Calculated properties

[r2SCAN+rVV10 shifted to the HSE06 gap] tetragonal CaAl2Se4 in P4/nbm, no. 125: refractive index for 589 nm light polarised normal to the c axis = 2.42, n (E ∥ c, λ = 589 nm) = 2.54
[r2SCAN shifted to the HSE06 gap] orthorhombic RbBaPdF6 in Imma, no. 74: refractive index at 589 nm for light polarized along a = 1.90, refractive index n along [010] at λ = 589 nm = 1.58, n (E ∥ c, λ = 589 nm) = 1.59
[r2SCAN shifted to the HSE06 gap] orthorhombic Ca2HfS4 in Pbam, no. 55: refractive index at 589 nm for light polarized along a = 2.52, refractive index n along [010] at λ = 589 nm = 2.52, n (E ∥ c, λ = 589 nm) = 2.65
[r2SCAN shifted to the HSE06 gap] monoclinic Ag2AlTi2S6 in C2/m, no. 12: refractive index n for 589 nm light polarised at 12° to the c axis = 3.16, refractive index at 589 nm in a direction 22° from the a axis = 3.41, refractive index n along [010] at λ = 589 nm = 4.63
[r2SCAN shifted to the HSE06 gap] monoclinic NaCoTiSe3 in P21/m, no. 11: refractive index at 589 nm for light polarized at 43° to b = 3.19, refractive index at 589 nm in a direction 19° from the a axis = 3.00, refractive index n for 589 nm light polarised at 37° to the c axis = 3.44
[r2SCAN shifted to the HSE06 gap] tetragonal RbO2H2F in P-421m, no. 113: refractive index for 589 nm light polarised normal to the c axis = 1.42, n (E ∥ c, λ = 589 nm) = 1.49
[r2SCAN+U shifted to the HSE06 gap] monoclinic CaCr2F10 in C2, no. 5: n (E ∥ c, λ = 589 nm) = 1.46, refractive index n along [010] at λ = 589 nm = 1.61, index of refraction for 589 nm light polarized perpendicular to the bc-plane = 1.64
[r2SCAN+rVV10 shifted to the HSE06 gap] triclinic BSeS in P-1, no. 2: refractive index at 589 nm in a direction 30° from the a axis = 1.88, refractive index at 589 nm for light polarized at 6° to b = 2.42, refractive index n for 589 nm light polarised at 39° to the c axis = 2.77